Q: What does r²SCAN give for sulfur at an interstitial site in hexagonal VSi2 (space group P6222) (ground-state configuration, S adjacent to 4 Si and 4 V)?
A: The nearest S–Si separation is 2.19 Å, the nearest S–V separation is 2.49 Å and the distance from S to the nearest ideal Si lattice site is 1.66 Å.